Calculated properties

HSE06 gives the (001) facet of Ru-Ni compound Ru₄Ni (space group Immm, orthorhombic) (t_film = 13.1 Å) a work function of 4.33 eV.

PET-OMat-S (machine-learned potential) predicts that an indium substitutional on iron in lithium strontium iron nitride LiSr₂Fe₂N₃ (space group C2/c, monoclinic) (1 out of 8) has a substitution energy of 2.35 eV.

When undoped AgAlTe2 (chalcopyrite, I-42d) is measured, the band gap is 2.2 eV. AM05 gives a germanium substitutional on tellurium in silver aluminium telluride (space group I4̄2d, tetragonal) (1 out of 16) a calculated widest gap near the Fermi level of 0.916 eV and a calculated gap between filled and empty levels of 0.370 eV.

MACE-MPA-0 (machine-learned potential) predicts that a nickel substitutional on gold in Sr-Au-Ag compound Sr₅Au₂Ag (space group Fmmm, orthorhombic) (1 out of 8) has a substitution energy of 1.73 eV.